DFT results

orthorhombic Sc-Ta-Nb-Re compound ScTaNb2Re2 in No. 44
functional: RPBE
remark: doubtful: it includes the strain energy of another functional's geometry
excess enthalpy over a mechanical mixture of Cm ScNb3Re2 and Cm ScTa3Re2: 11.43 meV atom⁻¹

rhombohedral ordered Zr0.5Ti0.5N (10-10) in No. 166, t_film = 5.4 Å
functional: PET-OMat-S (machine-learned potential)
surface energy σ: 2.44 J/m^2

monoclinic LiAsSe2 in No. 12, silicon replacing arsenic (SiAs), 1 out of 8
functional: PBE
calculated E_gap (HOMO-LUMO): 0.000 eV

1T-TiSe2 in No. 164, nanosheet, 1-layer slab
functional: LDA (VWN)
N(E) within ~0.2 eV of EF: 0.319 states/eV per atom